Calculated properties

| compound | symmetry | system | theory | result |
|---|---|---|---|---|
| Sn₂Sb₂Se₅ | Cm | -2% [100] uniaxial strain | r²SCAN | E_strain 1.920 meV atom⁻¹; axial stress under uniaxial loading (tensile positive) -1.067 GPa |
| Cd₃F₂Br₂Cl₂ | Fmmm | [010] axis strained by +2%, remaining dimensions unchanged | GGA-PBEsol | E_strain 1.652 meV atom⁻¹; axial stress under uniaxial loading (tensile positive) 0.907 GPa |
| Mg₂Zn₂SeTe₃ | Fmm2 | -0.5% [100] uniaxial strain | DFT-LDA | E_strain 0.118 meV atom⁻¹; axial stress under uniaxial loading (tensile positive) -0.271 GPa |
| TaWMo₂P₄ | Cm | -2% equibiaxial strain in (100) | SevenNet-0 (machine-learned potential) | E_strain 13.42 meV atom⁻¹; average in-plane stress (σ_xx + σ_yy)/2 (tensile > 0) -7.239 GPa |
| Cs₂Au₂Br₅Cl | Fmm2 | +3% equibiaxial strain in (001) | GGA-PBE | E_strain 3.469 meV atom⁻¹; average in-plane stress (σ_xx + σ_yy)/2 (tensile > 0) 0.508 GPa |
| TiMoN₂ | P6̄ | +1.6% equibiaxial strain in (0001) | PET-OMat-S (machine-learned potential) | E_strain 9.391 meV atom⁻¹; average in-plane stress (σ_xx + σ_yy)/2 (tensile > 0) 8.562 GPa |
| Sr₂SbVO₆ | Pm | -1% [100] uniaxial strain | SevenNet-l3i5 (machine-learned potential) | E_strain 0.489 meV atom⁻¹; axial stress under uniaxial loading (tensile positive) -0.955 GPa |
| ZrTi₂N₃ | Immm | -3% biaxial strain in (001), no Poisson relaxation | MACE-MPA-0 (machine-learned potential) | E_strain 36.87 meV atom⁻¹; average in-plane stress (σ_xx + σ_yy)/2 (tensile > 0) -20.07 GPa |
| PbSnSSe | R3m | +1.6% equibiaxial strain in (0001) | PBE+SOC | E_strain 3.293 meV atom⁻¹; average in-plane stress (σ_xx + σ_yy)/2 (tensile > 0) 1.136 GPa |
| HfS2 | - | sheet, +3% uniaxial strain in its plane, at right angles to a shortest lattice vector, other dimensions held | GGA-PBEsol | E_strain 7.534 meV atom⁻¹; 2D uniaxial stress σ (positive in tension) 2.356 N/m |
| bütschliite K₂CaC₂O₆ | - | +3% equibiaxial strain in (0001) | MACE-MPA-0 (machine-learned potential) | E_strain 9.995 meV atom⁻¹; average in-plane stress (σ_xx + σ_yy)/2 (tensile > 0) 3.525 GPa |
| C15 ZrZn₂ | - | [001] axis strained by -3%, remaining dimensions unchanged | PET-OMat-S (machine-learned potential) | E_strain 8.856 meV atom⁻¹; axial stress under uniaxial loading (tensile positive) -5.792 GPa |